Calculated properties

Crystal  System  Method  Remark  Result
amorphous Al₂O₃ surface at a coverage of 7.2 OH per nm²  C atom (in a molecule with no bond to the surface; bonded to H, 2 C and Ru; C-C 1.43 to 1.51 Å, C-Ru 2.24 Å; one of 2 alike) of intact adsorbed tricarbonyl(1,3-cyclohexadiene)ruthenium, coverage 0.90 per nm²  r2SCAN on r2SCAN+rVV10 geometries  one small patch, and a learned potential made the glass; the surface is metastable, as it has a lower form  net Bader charge of the carbon atom in the ground state -0.09 e; Bader charge on C in the core-hole state, including the charge of the hole -1.13 e; Bader electrons gained by the adsorbate upon core-hole creation (overestimates the charge transfer) 0.06
TMS-silylated amorphous SiO₂ with 2.1 O-SiMe3 and 2.1 OH per nm²  surface C atom (bonded to 3 H, and to C of the adsorbate; 0.1 Å above the adsorbate-free surface's top heavy atom) beside reacted CF3COOH (turned into C3H4F3O2 (with CH3 from the slab, on Si)), coverage 0.69 per nm²  r2SCAN on r2SCAN+rVV10 geometries  one small patch, and a learned potential made the glass; the surface is metastable, as it has a lower form; other products may be lower  net Bader charge of the carbon atom in the ground state -0.03 e; Bader charge on C in the core-hole state, including the charge of the hole -1.10 e
bare 4H-SiC(11-20)  surface C atom (bonded to 3 Si, and to C of the adsorbate; 0.1 Å above the adsorbate-free surface's top heavy atom) beside intact adsorbed acetic acid, coverage 0.93 per nm²  r2SCAN on r2SCAN+rVV10 geometries  at best metastable, as a reacted form is lower  net Bader charge of the carbon atom in the ground state -2.05 e; Bader charge on C in the core-hole state, including the charge of the hole -1.98 e
bare monoclinic-phase HfO₂ (001) substrate  C atom (bonded to 2 O, and to O and Hf of the surface) of intact adsorbed CO2, coverage 0.95 per nm²  r2SCAN on r2SCAN+rVV10 geometries  the surface is metastable, as it has a lower form; less sure, as electrons probably drifted into a level that the hole pulls down  Bader charge on C in the core-hole state, including the charge of the hole 0.94 e; Bader electrons gained by the adsorbate upon core-hole creation (overestimates the charge transfer) 0.96